Relaxed structures from a DFT study of the reaction Ni(CH2CHCH2)(Cp)* → Ni(cyclo[CCHCHCHCH])(CH2CHCH2)* + H* on Ni/Si-terminated NiSi(111) precovered with 2.6 N(CH3)2 per nm²

They can include metastable forms and reference structures, such as a clean host or a free molecule. Learned potentials proposed many of the starting structures, and made any amorphous part.

A slab (C6H18N3Ni42Si48), relaxed in rev-vdW-DF2 with the first 51 atoms held:
117
Lattice="12.2077 0 0 -3.6401 9.4845 0 0 0 27.5" pbc="T T F"
Si 10.925 0.632 6
Si 5.643 3.794 6
Si 0.36 6.955 6
Ni 10.224 2.833 6.214
Ni 4.942 5.995 6.214
Ni -0.341 9.156 6.214
Si 5.426 0.475 6.349
Si 0.144 3.637 6.349
Si 7.069 6.798 6.349
Si 1.746 1.488 6.425
Si 8.671 4.65 6.425
Si 3.389 7.811 6.425
Ni 3.874 2.291 6.56
Ni -1.409 5.453 6.56
Ni 5.516 8.614 6.56
Si 8.455 1.331 6.774
Si 3.172 4.492 6.774
Si -2.11 7.654 6.774
Ni 6.365 2.25 7.511
Ni 1.083 5.412 7.511
Ni 8.008 8.573 7.511
Ni -0.119 1.743 7.78
Ni 6.806 4.905 7.78
Ni 1.523 8.066 7.78
Si 9.998 2.662 8.517
Si 4.716 5.824 8.517
Si -0.567 8.985 8.517
Ni 2.372 1.702 8.731
Ni 9.297 4.863 8.731
Ni 4.015 8.025 8.731
Si 6.102 0.357 8.942
Si 4.499 2.505 8.866
Si 0.82 3.518 8.942
Si -0.783 5.667 8.866
Si 7.745 6.68 8.942
Si 6.142 8.828 8.866
Ni 8.229 1.16 9.077
Ni 2.947 4.321 9.077
Ni -2.336 7.483 9.077
Si 0.603 0.2 9.291
Si 7.528 3.361 9.291
Si 2.246 6.522 9.291
Ni 10.721 1.119 10.028
Ni 5.438 4.28 10.028
Ni 0.156 7.441 10.028
Ni 4.236 0.612 10.296
Ni -1.046 3.773 10.296
Ni 5.879 6.934 10.296
Si 2.147 1.531 11.033
Si 9.072 4.692 11.033
Si 3.789 7.854 11.033
Ni 6.711 0.555 11.242
Ni 1.433 3.732 11.239
Ni 8.351 6.89 11.24
Si 8.858 1.353 11.424
Si 3.586 4.522 11.442
Si -1.709 7.668 11.412
Si 5.15 2.378 11.476
Si -0.115 5.542 11.487
Ni 2.038 6.312 11.545
Si 6.805 8.706 11.454
Ni 0.381 0.012 11.57
Ni 7.314 3.164 11.565
Si -0.308 2.223 11.754
Si 6.599 5.378 11.764
Si 1.309 8.538 11.805
Ni -0.804 9.475 12.54
Ni 9.782 3.141 12.582
Ni 4.43 6.261 12.763
Ni 4.918 8.941 12.832
Ni 3.274 2.664 12.888
Ni -2.011 5.779 12.854
Si 6.54 0.26 13.637
Si 1.23 3.484 13.615
Si 8.137 6.578 13.606
Ni 7.386 8.844 13.643
Ni 5.77 2.493 13.66
Ni 0.422 5.723 13.714
Si 2.484 6.587 13.842
Si 0.938 0.065 13.928
Ni -0.492 1.867 13.922
Si 7.876 3.217 13.945
Ni 6.43 4.995 13.919
Si 9.514 1.219 13.999
Si -1.112 7.575 14.006
Ni 1.045 8.29 14.018
Si 4.17 0.995 14.234
Si -1.156 4.12 14.32
Si 4.256 4.243 14.263
Si 5.815 7.31 14.304
H 1.808 4.105 16.021
N -1.522 4.161 16.021
N 3.913 4.291 15.986
H 9.717 6.031 15.979
N 5.606 7.426 16.031
H 3.507 7.191 16.098
H -0.486 2.366 16.422
H 5.957 4.616 16.427
H 7.682 7.515 16.406
C 2.69 3.833 16.62
C 9.941 5.217 16.682
C 4.322 7.67 16.661
H 4.094 8.755 16.729
H 2.682 2.732 16.776
C -1.132 3.097 16.933
C 5.04 4.252 16.914
C 6.728 7.706 16.916
H 8.981 4.837 17.083
H 6.729 8.764 17.245
H 10.191 2.552 17.318
H 5.231 3.22 17.273
H -1.684 5.638 17.524
H 2.576 4.316 17.608
H 4.316 7.255 17.684
H -0.581 3.512 17.799
H 4.835 4.89 17.793
H 6.672 7.066 17.816
